{"compound": "tetragonal ScMn2B2", "space_group": "I4/mmm", "method": "r2SCAN", "mean Sc Bader volume [Å³]": 9.6, "mean Mn Bader volume [Å³]": 11.2, "mean B Bader volume [Å³]": 11.4}
{"compound": "hexagonal ScPtGe", "space_group": "P-62m", "method": "r2SCAN", "DOS at EF with SOC [per eV per atom]": 0.26}
{"compound": "orthorhombic LuAlO3", "space_group": "Pnma", "method": "r2SCAN", "average electron effective mass [m_e]": 0.78}
{"compound": "monoclinic Rb3NpO4(OH)2·H2O", "space_group": "P21/c", "method": "r²SCAN shifted to the HSE06 gap", "absorption threshold for vertical transitions at α = 1 μm⁻¹ [eV]": 4.57, "calculated E_onset − Eg [eV]": 0.89, "absorption threshold for vertical transitions at α = 10 μm⁻¹ [eV]": 4.86, "direct absorption coefficient at 589 nm [per μm]": 0.00, "maximum theoretical PV efficiency for a 0.5-micrometer-thick absorber (direct absorption only) [%]": 0.0}